1. CH3CH(CH3)OH* on F-precovered Mo(110), 10.7 F nm⁻², in-plane cell area 1.12 nm²: rev-vdW-DF2 (remark: this method missed its lab check on clean surfaces; the layer has a lower arrangement that the search missed) adsorption energy E_ads (negative = bound) -1.48 eV, change in adsorbate binding energy from the clean surface (positive = weakened, negative = strengthened) -0.46 eV